CCSD(T)//PBE0-D3(BJ) predicts that the gas-phase reaction Zr(MeCp)Br3 → Zr(MeCp)Br2 + Br (remark: not checked against measurements) has a bond dissociation enthalpy at 298 K of 393.8 kJ/mol. PBE0-D3(BJ) predicts that the gas-phase reaction LiMe → Li + Me (remark: not checked against measurements) has a bond dissociation enthalpy at 298 K of 183.8 kJ/mol and a reaction entropy at 298 K and 1 bar of 107 J/(mol K). PBE0-D3(BJ) gives the gas-phase reaction ZnCl(dmae) → ZnCl + dmae (dmae: 2-dimethylaminoethoxo) (remark: not checked against measurements) a bond dissociation enthalpy at 298 K of 382.8 kJ/mol and a reaction entropy at 298 K and 1 bar of 181 J/(mol K). ωB97M-V//PBE0-D3(BJ) gives the gas-phase reaction PCl2(SMe) → PCl2 + SMe (remark: not checked against measurements) a bond dissociation enthalpy at 298 K of 260.9 kJ/mol, a Gibbs energy of reaction at 298 K and 1 bar of 210 kJ/mol, a Gibbs energy of reaction at 500 K and 1 bar of 175 kJ/mol and a Gibbs energy of reaction at 700 K and 1 bar of 141 kJ/mol. PBE0-D3(BJ) predicts that the gas-phase reaction V(SiH3)Cl3 → VCl3 + SiH3 (remark: not checked against measurements) has a bond dissociation enthalpy at 298 K of 131.8 kJ/mol and a reaction entropy at 298 K and 1 bar of 150 J/(mol K). ωB97M-V//PBE0-D3(BJ) predicts that the gas-phase reaction Fe(iPr-amd)2 → Fe(iPr-amd) + iPr-amd (iPr-amd: N,N'-diisopropylacetamidinato) (remark: not checked against measurements; a ground state's spin is unsure) has a bond dissociation enthalpy at 298 K of 428.5 kJ/mol, a Gibbs energy of reaction at 298 K and 1 bar of 365 kJ/mol, a Gibbs energy of reaction at 500 K and 1 bar of 318 kJ/mol and a Gibbs energy of reaction at 700 K and 1 bar of 272 kJ/mol. ωB97M(2)//PBE0-D3(BJ) predicts that the gas-phase reaction ZrCl3(NSi2H6) → ZrCl3 + NSi2H6 (NSi2H6: disilylamido) (remark: not checked against measurements) has a bond dissociation enthalpy at 298 K of 458.1 kJ/mol. CCSD(T)//PBE0-D3(BJ) predicts that the gas-phase reaction Zr(SiMe3)(OMe)3 → Zr(OMe)3 + SiMe3 (remark: not checked against measurements) has a bond dissociation enthalpy at 298 K of 246.4 kJ/mol. CCSD(T)//PBE0-D3(BJ) gives the gas-phase reaction Cu(nacnac)(CNMe) → Cu(nacnac) + CNMe (CNMe: methyl isocyanide, nacnac: N,N'-dimethyl-2,4-pentanediiminato) a bond dissociation enthalpy at 298 K of 138.2 kJ/mol. CCSD(T)//PBE0-D3(BJ) predicts that the gas-phase reaction MnCp(CO)2(N2) → MnCp(CO)2 + N2 (remark: a ground state's spin is unsure) has a bond dissociation enthalpy at 298 K of 117.2 kJ/mol. ωB97M-V//PBE0-D3(BJ) predicts that the gas-phase reaction SnMe3(OtBu) → SnMe3 + OtBu (remark: not checked against measurements) has a bond dissociation enthalpy at 298 K of 348.3 kJ/mol, a Gibbs energy of reaction at 298 K and 1 bar of 295 kJ/mol, a Gibbs energy of reaction at 500 K and 1 bar of 256 kJ/mol and a Gibbs energy of reaction at 700 K and 1 bar of 219 kJ/mol. ωB97M(2)//PBE0-D3(BJ) predicts that the gas-phase reaction MnI2 → MnI + I has a bond dissociation enthalpy at 298 K of 311.4 kJ/mol. ωB97M(2)//PBE0-D3(BJ) gives the gas-phase reaction AlMe2Et → AlMe2 + Et (remark: not checked against measurements) a bond dissociation enthalpy at 298 K of 327.4 kJ/mol. ωB97M(2)//PBE0-D3(BJ) predicts that the gas-phase reaction MoOBr4 → MoBr4 + O (remark: not checked against measurements) has a bond dissociation enthalpy at 298 K of 474.2 kJ/mol. r2SCAN-D4//PBE0-D3(BJ) gives the gas-phase reaction SbH2F → SbH2 + F a bond dissociation enthalpy at 298 K of 421.3 kJ/mol. CCSD(T)//PBE0-D3(BJ) gives the gas-phase reaction Ru(C4H6)(CO)3 → Ru(C4H6)(CO)2 + CO (C4H6: butadiene) a bond dissociation enthalpy at 298 K of 163.7 kJ/mol. r2SCAN-D4//PBE0-D3(BJ) predicts that the gas-phase reaction Hf(nPr)(OMe)3 → Hf(OMe)3 + nPr (remark: not checked against measurements) has a bond dissociation enthalpy at 298 K of 275.1 kJ/mol. PBE0-D3(BJ) gives the gas-phase reaction Hf(GeH3)Cl3 → HfCl3 + GeH3 (remark: not checked against measurements) a bond dissociation enthalpy at 298 K of 248.7 kJ/mol and a reaction entropy at 298 K and 1 bar of 156 J/(mol K). PBE0-D3(BJ) gives the gas-phase reaction Rh(acnac)3 → Rh(acnac)2 + acnac (acnac: 4-methylamino-3-penten-2-onato) (remark: not checked against measurements) a bond dissociation enthalpy at 298 K of 272.5 kJ/mol and a reaction entropy at 298 K and 1 bar of 243 J/(mol K). r2SCAN-D4//PBE0-D3(BJ) gives the gas-phase reaction SeMe(SiH3) → SeMe + SiH3 a bond dissociation enthalpy at 298 K of 292.9 kJ/mol. CCSD(T)//PBE0-D3(BJ) predicts that the gas-phase reaction TiCl3I → TiCl3 + I has a bond dissociation enthalpy at 298 K of 235.6 kJ/mol. CCSD(T)//PBE0-D3(BJ) predicts that the gas-phase reaction TaF3(OH)2 → TaF2(OH)2 + F has a bond dissociation enthalpy at 298 K of 592.3 kJ/mol. r2SCAN-D4//PBE0-D3(BJ) predicts that the gas-phase reaction Zr(NMe2)3(OPh) → Zr(NMe2)3 + OPh (remark: not checked against measurements) has a bond dissociation enthalpy at 298 K of 403.8 kJ/mol. ωB97M(2)//PBE0-D3(BJ) predicts that the gas-phase reaction GaCl2(acac) → GaCl(acac) + Cl (acac: acetylacetonato) (remark: not checked against measurements) has a bond dissociation enthalpy at 298 K of 439.7 kJ/mol. ωB97M(2)//PBE0-D3(BJ) gives the gas-phase reaction MnBr3 → MnBr2 + Br a bond dissociation enthalpy at 298 K of 116.1 kJ/mol. r2SCAN-D4//PBE0-D3(BJ) predicts that the gas-phase reaction Si(nPr)(NMe2)3 → Si(NMe2)3 + nPr has a bond dissociation enthalpy at 298 K of 333.1 kJ/mol. ωB97M-V//PBE0-D3(BJ) predicts that the gas-phase reaction BCl2(NHtBu) → BCl2 + NHtBu (remark: not checked against measurements) has a bond dissociation enthalpy at 298 K of 549.5 kJ/mol, a Gibbs energy of reaction at 298 K and 1 bar of 490 kJ/mol, a Gibbs energy of reaction at 500 K and 1 bar of 449 kJ/mol and a Gibbs energy of reaction at 700 K and 1 bar of 408 kJ/mol. CCSD(T)//PBE0-D3(BJ) predicts that the gas-phase reaction Ge(OiPr)2 → Ge(OiPr) + OiPr (remark: not checked against measurements) has a bond dissociation enthalpy at 298 K of 398.2 kJ/mol. PBE0-D3(BJ) predicts that the gas-phase reaction As(NCO)3 → As(NCO)2 + NCO (remark: not checked against measurements) has a bond dissociation enthalpy at 298 K of 314.3 kJ/mol and a reaction entropy at 298 K and 1 bar of 167 J/(mol K). CCSD(T)//PBE0-D3(BJ) predicts that the gas-phase reaction CoCp(C4H6) → Co(C4H6) + Cp (C4H6: butadiene) (remark: not checked against measurements; a ground state's spin is unsure; a large T1 diagnostic) has a bond dissociation enthalpy at 298 K of 475.4 kJ/mol. PBE0-D3(BJ) predicts that the gas-phase reaction Ru(MeCp)2 → Ru(MeCp) + MeCp (remark: not checked against measurements) has a bond dissociation enthalpy at 298 K of 565.6 kJ/mol and a reaction entropy at 298 K and 1 bar of 231 J/(mol K). PBE0-D3(BJ) predicts that the gas-phase reaction SnMe3(OMe) → SnMe2(OMe) + Me has a bond dissociation enthalpy at 298 K of 278.3 kJ/mol and a reaction entropy at 298 K and 1 bar of 160 J/(mol K).